Calculated properties

formula & symmetry & system & theory & result \\
\hline
HfNi2Si2 & #139 & uniaxial strain ε = -2% along [001] & r2SCAN meta-GGA & resistivity from phonons at 300 K (in the basal plane) 15.48 μΩ cm; resistivity from phonons at 300 K (along c) 8.671 μΩ cm; electron-phonon coupling constant λ 0.322; electrons' mean free path at 300 K 8.520 nm \\
Ag3Al2Cu3 & #189 & - & r2SCAN meta-GGA & resistivity from phonons at 300 K (in the basal plane) 9.777 μΩ cm; resistivity from phonons at 300 K (along c) 6.519 μΩ cm; electron-phonon coupling constant λ 0.223; electrons' mean free path at 300 K 20.21 nm \\
InPd5 & #189 & - & r2SCAN meta-GGA & resistivity from phonons at 300 K (in the basal plane) 8.070 μΩ cm; resistivity from phonons at 300 K (along c) 12.04 μΩ cm; electron-phonon coupling constant λ 0.182; electrons' mean free path at 300 K 16.49 nm \\
Ge2Si2VW & #99 & - & r2SCAN meta-GGA & resistivity from phonons at 300 K (in the basal plane) 15.12 μΩ cm; resistivity from phonons at 300 K (along c) 45.16 μΩ cm; electron-phonon coupling constant λ 0.201; electrons' mean free path at 300 K 10.82 nm \\
Cu4Li2Pt & #139 & - & r2SCAN meta-GGA & resistivity from phonons at 300 K (in the basal plane) 7.091 μΩ cm; resistivity from phonons at 300 K (along c) 7.105 μΩ cm; electron-phonon coupling constant λ 0.219; electrons' mean free path at 300 K 18.07 nm \\
PRuY & #189 & - & r2SCAN meta-GGA & resistivity from phonons at 300 K (in the basal plane) 258.5 μΩ cm; electron-phonon coupling constant λ 0.389; electrons' mean free path at 300 K 6.227 nm \\
Cu2InSiSr2 & #99 & - & r2SCAN meta-GGA & resistivity from phonons at 300 K (in the basal plane) 21.29 μΩ cm; resistivity from phonons at 300 K (along c) 143.2 μΩ cm; electron-phonon coupling constant λ 0.416; electrons' mean free path at 300 K 6.649 nm \\
HfTiPd4Al2 & P-6m2 & - & r2SCAN meta-GGA & resistivity from phonons at 300 K (in the basal plane) 25.46 μΩ cm; resistivity from phonons at 300 K (along c) 51.88 μΩ cm; electron-phonon coupling constant λ 0.470; electrons' mean free path at 300 K 4.635 nm \\